Simulation summary

Task: estimate the DD-PBE0 result for oxygen vacancy in amorphous indium–gallium–zinc oxide (In:Ga:Zn atomic ratio 1:2:1) (32 sampled sites that can trap electrons, Fermi level at the conduction band minimum) (remark: a learned potential made the glass; not checked against measurements).
Answer: fraction of sites with thermodynamically stable charge state +2 6 %

Q: What does HISS give for an O vacancy in amorphous Ga-Zn oxide (Ga:Zn = 1:2) (28 sampled sites that can trap electrons, Fermi level at the conduction band minimum) (remark: a learned potential made the glass; not checked against measurements)?
A: The fraction of sites with thermodynamically stable charge state +2 is 4 %.

Q: What does HSE06 give for V_O in a-In-Sc-O (In:Sc = 5:1) (10 sampled sites that can trap electrons, Fermi level at the conduction band minimum) (remark: a learned potential made the glass; not checked against measurements)?
A: The fraction of sites with thermodynamically stable charge state +2 is 80 % and the fraction of sites with thermodynamically stable charge state 0 is 20 %.

Task: estimate the HSE06 result for an O vacancy in amorphous In-Ga-Zn oxide (In:Ga:Zn = 1:3:2) (32 sampled sites that can trap electrons, Fermi level at the conduction band minimum) (remark: a learned potential made the glass; not checked against measurements).
Answer: fraction of sites with thermodynamically stable charge state +2 16 %